First-principles data

Zr4InN in P2/m, neutral N vacancy, 24-atom cell by r2SCAN+rVV10 => density of states within about 0.4 eV of the Fermi level 0.763 states/eV per atom
tetragonal Mg2ZrPt3 in P4/mmm, tetragonal, neutral platinum vacancy (next to 4 Mg, 4 Pt and 4 Zr), periodic cell with 24 atoms by HISS => density of states within about 0.4 eV of the Fermi level 0.374 states/eV per atom
tetragonal Ag7Al in P4/mmm, tetragonal, neutral silver vacancy (site 3 of 4), periodic cell with 32 atoms by r²SCAN (remark: doubtful) => density of states within about 0.4 eV of the Fermi level 0.295 states/eV per atom
cubic Ti3Sn in Pm-3m, cubic, hafnium atom occupying a tin lattice site, 1 of 8 replaced by GGA-PBEsol => density of states within about 0.4 eV of the Fermi level 1.381 states/eV per atom
orthorhombic NiBi2O6 in Pnnm, orthorhombic by GGA-PBEsol => density of states within about 0.4 eV of the Fermi level 0.295 states/eV per atom
orthorhombic VCoNi3Si7 in Amm2, orthorhombic by r2SCAN+SOC => density of states within about 0.4 eV of the Fermi level 0.343 states/eV per atom
Ti3Mo2Co in P4/mmm, neutral Ti vacancy (14-fold site), 24-atom cell by r²SCAN => density of states within about 0.4 eV of the Fermi level 1.048 states/eV per atom, spin polarisation near the Fermi level 0.60 %, net spin moment of the cell 2.549 μB, largest spin moment on one atom 1.292 μB
tetragonal Mg4RhCu3 in P4/mmm, tetragonal, gold atom occupying a rhodium lattice site, 1 of 4 replaced by GGA-PBEsol => density of states within about 0.4 eV of the Fermi level 0.359 states/eV per atom
Mg5Pd6Sn in P2/m by MS-B86bl => density of states within about 0.4 eV of the Fermi level 0.377 states/eV per atom
trigonal Nb10Sn7 in P-31m, trigonal by HSE => density of states within about 0.4 eV of the Fermi level 0.494 states/eV per atom
cubic Ta4SiSe8 in F-43m, cubic, antimony atom occupying a silicon lattice site, 1 of 4 replaced by vdW-DF3-opt2 => density of states within about 0.4 eV of the Fermi level 0.552 states/eV per atom
tetragonal Y5SnTe4 in I4/m, tetragonal, neutral interstitial hydrogen, periodic cell with 30 atoms by GGA-PBEsol => density of states within about 0.4 eV of the Fermi level 0.439 states/eV per atom